r2SCAN run on Ru2NiSn3 (space group Cmmm, orthorhombic) finished: atomic volume = 19 Å3/atom
r2SCAN run on BiGaO2S (space group P4mm, tetragonal) finished: m_e* = 0.31 m_0
LDA run on Ti5CN4 (space group R-3m, rhombohedral) finished: N(E) within ~0.2 eV of E_F = 0.373 states/eV per atom
PBEsol run on HfNb3O6 (space group R-3, rhombohedral) finished: ΔH_f = -2.8 eV/atom